Calculated properties

crystal & symmetry & case & method & remark & result \\
\hline
A-type La2O3 & - & vacancy-Hf pair (v_La–Hf_La), charge 0, on the O site with 4 La at 2.37 to 2.45 Å, atom: O with 3 La at 2.28 to 2.32 Å, 2.5 Å from the defect & r2SCAN & - & Bader charge of O (ground state) -1.33 e; change in the Bader charge of O (from the perfect crystal) 0.03 e \\
monoclinic ZrO2 & P21/c & Nb on Zr's site next to a vacancy of Zr, charge -3 & r2SCAN & - & Bader charge of O (one atom 3.9 Å from the defect's centre) -1.35 e; Bader charge of O (one atom 4.0 Å from the defect's centre) -1.30 e; Bader charge of Zr (one atom 4.3 Å from the defect's centre) 2.63 e; Bader charge of Zr (one atom 4.5 Å from the defect's centre) 2.66 e \\
α-Al2O3 & R-3c, No. 167 & O-Si pair (O_i–Si_Al), q = -3 & r2SCAN & - & Bader charge of O (one atom 0.2 Å from the defect's centre) -1.68 e; Bader charge of Al (one atom 1.8 Å from the defect's centre) 2.51 e; Bader charge of Al (one atom 1.9 Å from the defect's centre) 2.50 e; Bader charge of Al (one atom 2.0 Å from the defect's centre) 2.51 e; Bader charge of O (one atom 2.1 Å from the defect's centre) -1.67 e; Bader charge of O (mean over 2 atoms 2.2 Å from the defect's centre) -1.65 e \\
low-cristobalite SiO2 (101) facet terminated by single silanols at 4.9/nm² & - & O atom (in C4H10AlO3; bonded to 2 O) of the adsorbed product of the step O-AlEt2* + O3 → O-AlEt(CH2CH2-OOOH)* (earlier: AlEt3 monomer binds at O-H and loses Et as C2H6), surface coverage 0.61 nm⁻² & r2SCAN on r2SCAN+rVV10 geometries & the product may have lower forms & Bader charge of O (ground state) -0.05 e \\
HfO2(-111) (monoclinic, hydroxylated, 2.3 terminal OH nm⁻² + 2.3 bridging OH nm⁻²) & - & surface O atom (bonded to 3 Hf, and to W of the adsorbate; 1.0 Å below the adsorbate-free surface's top heavy atom) beside intact adsorbed W(NtBu)2(NMe2)2, surface coverage 0.57 nm⁻² & r2SCAN on r2SCAN+rVV10 geometries & at best metastable, as a reacted form is lower & Bader charge of O (ground state) -1.36 e; Bader charge of O (with the core hole, counting its charge) -0.84 e \\